Simulation summary

## WCrSi4 [C2/m]
DFT-PBEsol results
incompressibility: 219 GPa

## Hf1 O4 Sn1 [Cmmm], neutral Li at an interstitial site (Li$_\text{i}$), 24-atom cell, μ$_i$ = μ$_i$(pure element)
DFT-PBE results
formation energy E$_f$: -0.23 eV

## Al3 Ir1 Rh2 [C2/m], Sn at the Al position (SnAl) (next to 2 Ir and 6 Rh), 1-in-12 replacement
DFT (LDA) results
lattice parameter along the a axis: 4.223 Å
b lattice parameter: 12.70 Å
cell length c: 2.978 Å
average of the 8 shortest interatomic distances from the doping site: 2.629 Å
relative change in volume per atom: 2.437 %

## Ge1 O4 Si1 [C222$_1$]
MACE-MPA-0 (machine-learned potential) results
mean atomic volume: 15.7 Å3/atom

## Sb2 Te3 [R$\bar{3}$m], As at the Te position (AsTe) (6-fold site), 8.33% As doping
PBE+D3(BJ) results
lattice parameter along the a axis: 4.210 Å
average of the 6 shortest interatomic distances from the doping site: 2.981 Å
relative change in volume per atom: -3.219 %

## Bi1 F12 K2 Sb1 [Cmmm]
DFT-PBEsol results
ΔH$_f$: -2.40 eV/atom

## Nb1 Ru2 Ti1 [P4/mmm]
DFT (LDA) results
remark: doubtful: it includes the strain energy of another functional's geometry
ΔH$_f$: -0.48 eV/atom

## Hf1 Ir2 O8 W1 [Pmmm]
DFT-PBEsol results
ΔH$_f$: -1.78 eV/atom

## Bi1 I1 Te1 [P3m1], ultrathin sheet, 2 layers thick
DFT (LDA) results
remark: doubtful
VBM depth below vacuum: 5.94 eV

## galena (PbS) [Fm-3m], neutral H interstitial, 32-atom cell
DFT-PBE results
theoretical largest gap near E$_F$: 0.203 eV
theoretical energy of the lowest unoccupied state relative to the highest occupied state: 0.000 eV
experiment: undoped PbS (Fm-3m): band gap = 0.4 eV (bulk)

## Co1 Ni1 Si2 [Pmc2$_1$], (010) facet, 5.8-Å-thick slab
DFT-PBEsol results
specific surface energy: 3.32 J/m²

## Sn5GeC6 [P31m]
PET-OMAD-S+D3(BJ) (machine-learned potential) results
incompressibility: 139 GPa